Calculated properties

optB88-vdW//r2SCAN+rVV10 predicts that the reaction O-H* + Ru(dmbd)(CO)3 → O-Ru(CO)3(dmbd·H)* (Ru(dmbd)(CO)3 = tricarbonyl(2,3-dimethylbutadiene)ruthenium) at a full inhibitor layer of trimethoxy(propyl)silane (bound by Si(nPr)(OMe)3 + H* → SiC5H13O2* + CH4O; 2.8 per nm²) on amorphous SiO2 with 4.1 OH per nm² (1.45 nm² cell) (remark: not checked against measurements; from a constrained structure, not a true saddle; one patch of a glass that a learned potential made; the slab has a lower form) has a transition-state energy (relative to the separated reactants) of 4.72 eV and an activation barrier (from the adsorbed state) of 5.50 eV.